Computed values

Formula; Space group; System; Functional; Ionization potential [eV]
HfCuKS3; Cmcm; (010) face; r2SCAN+rVV10; 2.02
KP3O8; Pnma; (100) face; r2SCAN meta-GGA; 5.95